amorphous HfO2 with 6.7 F per nm², surface Hf atom (bonded to 5 O and F, and to F of the adsorbate; 3.2 Å below the adsorbate-free surface's top heavy atom) beside reacted HF (split into F (on Hf) and H (on O)), coverage 0.84 per nm² / HSE06 ΔSCF on r2SCAN+rVV10 geometries (remark: its lab check passed, but had no case like this; one small patch, and a learned potential made the glass; the surface is metastable, as it has a lower form; its calibration, in a metal, may not carry over; other products may be lower; less sure for a transition metal in a compound) / core-level Hf 4f7/2 binding energy (from the vacuum level of the adsorbate-free surface, calibrated to one measured line): 22.41 eV